DFT results

Task: estimate the r2SCAN+rVV10 result for the reaction O-H* + Ti(NMe2)4 → O-Ti(NMe2)3* + HNMe2 (first ligand exchange) on Ge(100)-(2×1) with one OH and one H per dimer, all OH on the same side of the dimer row (surface supercell of 1.28 nm²).
Answer: zero-point correction to the activation barrier (from the adsorbed state) -0.07 eV, zero-point correction to the transition-state energy (relative to the separated reactants) -0.06 eV, zero-point correction to the adsorption energy before reaction 0.01 eV and zero-point correction to the reaction energy (from the separated reactants to the separated products) 0.03 eV

Task: estimate the r2SCAN+rVV10 result for the reaction Sn-O-H* + SiMe3(NMe2) → Sn-O-SiMe3* + HNMe2 (next cycle's ligand exchange; following O-H* + SnCl4 → O-SnCl3* + HCl and then O-SnCl3* + H2O → O-SnCl2(OH)* + HCl and then O-SnCl2(OH)* + H2O → O-SnCl(OH)2* + HCl and then O-SnCl(OH)2* + H2O → O-Sn(OH)3* + HCl; the grafted Sn is bonded to one O and one OH of the surface) on α-cristobalite SiO2(101) with 4.9 single silanols per nm² (1.63 nm² cell) (remark: the reference surface relaxed to a lower form; the saddle covers only a later part of the step; the starting fragment isn't quite the equation's).
Answer: zero-point correction to the activation barrier (from the start of the path) 0.00 eV and zero-point correction to the transition-state energy (relative to the separated reactants) 0.03 eV

Q: What does r2SCAN+rVV10 give for the ligand transfer O* + GeF4 → O-GeF3* + F*, which hands F to a top Hf atom (originally bonded to 6 O) on bare m-HfO$_{2}$(-111) surface (cell area 1.31 nm²) (remark: the saddle covers only a later part of the step)?
A: The zero-point correction to the activation barrier (from the adsorbed state) is -0.03 eV and the zero-point correction to the transition-state energy (relative to the separated reactants) is 0.04 eV.